| formula | space group | functional | remark | energy of mixing from TaW2B4 and TaW2Ga4 in the Immm structure [meV/atom] |
|---|---|---|---|---|
| Ga7W4Ta2B | C2, #5 | r2SCAN meta-GGA | doubtful: the cell and its end members may not have kept one structure | 196.1 |